{"formula": "Si₂=O• centre in place of the Si₂=N• dangling bond near the interface of Si2N2O on Si(001)", "case": "4.6 Å into the amorphous Si2N2O from interface 1", "xc": "HISS", "remark": "one site in one model; not checked against measurements", "passivation ΔE referenced to molecular O2 and N2, midgap Fermi level of Si, negative if exothermic [eV]": -4.30}